Crystal	System	Theory	Remark	G_rel of the reactant complex (RC) at 25 °C, with the infinitely separated reactants set to zero [kJ mol⁻¹]	ΔG‡ (separated-reactant reference), Ge-O and H-O formation with Ge-H and O-O rupture and H transfer, 25 °C [kJ mol⁻¹]	Product-complex free energy at 25 °C, referenced to the free reactants [kJ mol⁻¹]
aqueous oxidation of the Ge-H bond of GeH2(GeH3)-H (a germanium cluster model) by H2O2 with HF	+3 explicit H2O, [preassociated etchant] = 1 M, one-step oxidation	PBE0-D3(BJ)/SMD//B3LYP-D4	this method missed its lab check	19.1	120.0	-343.2